Simulation summary

Ga₂Ir in Fm3̄m by PET-OMAD-S (machine-learned potential) → shear modulus (Hill average) 30.29 GPa, Young's modulus (Hill average) 84.64 GPa, elastic constant C11 172.6 GPa, elastic constant C12 120.0 GPa, elastic constant C44 33.29 GPa, Poisson's ratio (Hill average) 0.397
tetragonal scheelite BiO₄V in I4₁/a by HSE06 → lattice constant a 5.110 Å, lattice constant c 11.63 Å, density 7.084 g/cm³, mean distance to the nearest neighbour 1.830 Å [experiment: a = 5.147, c = 11.722 Å (tetragonal scheelite type); BiO4V (pucherite, Pbcn): density = 6.69 g/cm³]